Simulation summary

Within HSE06 on r2SCAN geometries, an O atom (bonded to 2 Ga and 1 Zn; 3.71 Å from the defect) at interstitial H (charge +1; as a hydroxyl; nearest metals Ga at 2.3 Å, Zn at 2.3 Å, Ga at 2.7 Å, Ga at 3.0 Å and Ga at 3.6 Å) in amorphous Ga-Zn oxide (Ga:Zn = 5:1) (remark: such values missed their lab check; a learned potential made the glass) is found to have a ¹⁷O quadrupole coupling constant (C_Q) of 4.68 MHz.
Within LAK on r2SCAN geometries, an O atom (bonded to 4 Ga; 2.79 Å from the defect) at an O vacancy holding one H (charge +1; as H on metal; the missing O was bonded to 2 Ga and 1 Zn; nearest metals Ga at 1.7 Å, Zn at 3.0 Å, Ga at 3.0 Å, Ga at 3.2 Å and Ga at 3.5 Å) in amorphous oxide of Ga and Zn in the atomic ratio 2:1 (remark: such values missed their lab check; a learned potential made the glass; includes a lasting rearrangement of the glass) is found to have a ¹⁷O quadrupole coupling constant (C_Q) of 3.26 MHz.
Within LAK on r2SCAN geometries, an O atom (bonded to 3 In and 1 Ga; 3.29 Å from the defect) at interstitial H (charge -1; as a hydroxyl; nearest metals In at 2.6 Å, In at 2.6 Å, Ga at 2.8 Å, Ga at 2.9 Å and In at 2.9 Å) in amorphous oxide of In and Ga in the atomic ratio 2:1 (remark: such values missed their lab check; a learned potential made the glass; it may ionize in a larger cell; metals trap two of the electrons, and in HSE06 such forms are almost never as stable as charge +1; includes a lasting rearrangement of the glass; the sign means little, as η is near 1) is found to have a ¹⁷O quadrupole coupling constant (C_Q) of 3.00 MHz.
Within LAK on r2SCAN geometries, an O atom (bonded to 2 In and 1 Ga at 1.81 to 2.18 Å) in amorphous phase of In-Ga-Zn-O with 2:3:1 cation stoichiometry (defect-free, quenched sample 7) (remark: such values missed their lab check; a learned potential made the glass) is found to have a ¹⁷O quadrupole coupling constant (C_Q) of 4.20 MHz.
An O atom (bonded to 3 In and 1 Ga at 1.83 to 2.57 Å) in amorphous In-Ga-Zn oxide (In:Ga:Zn = 3:2:1) (defect-free, quenched sample 8) was studied in r2SCAN with semicore states (remark: such values missed their lab check; a learned potential made the glass; the sign means little, as η is near 1), where its ¹⁷O quadrupole coupling constant (C_Q) equals -1.98 MHz.
Within LAK on r2SCAN geometries, an O atom (bonded to 3 Ga; 2.45 Å from the defect) at an O vacancy holding two H (charge +2; as one H on metal and a hydroxyl; the missing O was bonded to 1 In, 1 Ga and 2 Zn; nearest metals Zn at 1.9 Å, Zn at 2.0 Å, Ga at 2.2 Å, In at 2.4 Å and Ga at 3.5 Å) in amorphous In-Ga-Zn oxide (In:Ga:Zn = 1:4:1) (remark: such values missed their lab check; a learned potential made the glass; the structure isn't a minimum in HSE06) is found to have a ¹⁷O quadrupole coupling constant (C_Q) of 4.41 MHz.
An O atom (bonded to 1 In and 2 Ga; 2.86 Å from the defect) at interstitial H (charge -1; as a hydroxyl; nearest metals Ga at 2.4 Å, Ga at 2.5 Å, Ga at 2.8 Å, In at 2.9 Å and In at 3.2 Å) in amorphous In-Ga oxide (In:Ga = 1:2) was studied in HSE06 on r2SCAN geometries (remark: such values missed their lab check; a learned potential made the glass; metals trap two of the electrons, and in HSE06 such forms are almost never as stable as charge +1; includes a lasting rearrangement of the glass), where its ¹⁷O quadrupole coupling constant (C_Q) equals 5.67 MHz.
Within HSE06 on r2SCAN geometries, an O atom (bonded to 2 Ga and 1 Zn; 3.24 Å from the defect) at interstitial H (charge -1; as H on metal; nearest metals Zn at 1.7 Å, Zn at 1.7 Å, Ga at 2.6 Å, Ga at 3.0 Å and Zn at 3.4 Å) in amorphous Ga-Zn oxide (Ga:Zn = 1:1) (remark: such values missed their lab check; a learned potential made the glass; the structure isn't a minimum in HSE06; usually not the lowest form at this charge) is found to have a ¹⁷O quadrupole coupling constant (C_Q) of 4.50 MHz.